We ran r²SCAN+rVV10 on La4 Pt3 Te1(0001) surface (P6₃/mmc) and found that its E_vac − E_F is 4.76 eV.
We ran r2SCAN meta-GGA on N1 O2 Zr6 (P3̄1m) and found that its volume is 15.9 Å3/atom.